At the PBEsol level, a sheet of ZnGeBr5Cl (remark: doubtful) shows an electron affinity of 5.34 eV.
At the PBE level, hexagonal Cs3NbAl2Ge3 (space group P-62m) shows a density of states within about 0.2 eV of the Fermi level of 0.902 states/eV per atom.
At the r2SCAN level, willemite-II Si3N4 (space group I-43d) (remark: doubtful: it includes the strain energy of another functional's geometry) shows an energy relative to the P63/m structure of 97.57 meV/atom.
According to PBE, trigonal ScYAlN3 (space group P3m1) has a calculated band gap of 0.40 eV.
At the PBE+D3(BJ) level, monoclinic SnMgO2 (space group P21/m) (biaxially strained by -1% in the (001) plane) (remark: doubtful) shows a hole mass (harmonic mean over directions) of 1.284 m_e.
At the PET-OMat-S (machine-learned potential) level, wurtzite InP (space group P63mc) (uniaxially strained by +3% along [0001]) shows a lowest optical phonon at the zone centre (negative if imaginary) of 55.43 cm⁻¹.
According to PBE+D3(BJ), hexagonal SnSTe (space group P-6m2) has a volume of 25.1 Å³/atom.
At the PBE+D3 level, AgI-IV (biaxially strained by -1.5% in the (001) plane) shows an energy relative to the unstrained cell of 0.672 meV/atom and a mean in-plane stress, positive in tension of -0.236 GPa.
At the LDA level, rhombohedral ordered Mg0.75Zn0.25O (space group R-3m) shows a lattice constant a of 2.956 Å, a lattice constant c of 28.86 Å, a density of 4.615 g/cm³, a mean distance to the nearest neighbour of 2.081 Å and a shortest distance from Zn to another atom of 2.109 Å.
Experimentally, CdS (P63mc) has a density of 4.82 g/cm³ (greenockite, hexagonal) and a = 4.136, c = 6.714 Å (hexagonal, 300 K). At the PBEsol level, wurtzite CdS shows a density of 4.855 g/cm³, a mean distance to the nearest neighbour of 2.521 Å, a lattice constant a of 4.124 Å, a lattice constant c of 6.710 Å and a mean distance from the S site to its 4 nearest neighbours of 2.522 Å.
According to PET-OMat-S (machine-learned potential), trigonal Pb2MgS2Se (space group P-3m1) has a formation energy of -0.78 eV/atom.
According to HSE06, tetragonal ordered MgZr0.5Ti0.5O3 (space group I4mm) (at 5 GPa) has a calculated smallest direct gap of 4.316 eV.
At the EAM (force field) level, tetragonal Ti2Ag (space group I4/mmm) shows a volume of 17.9 Å³/atom.
At the LAK level, tetragonal ordered HfSn0.5Si0.5O4 (space group I-4m2) shows an electron effective mass of 0.57 m_e.
According to PBE0@PBE, TlAsF6 (space group R-3) has a calculated smallest direct gap of 7.188 eV.
According to LDA, trigonal GeSSe (space group P3m1) has an elastic constant C44 of 14.10 GPa.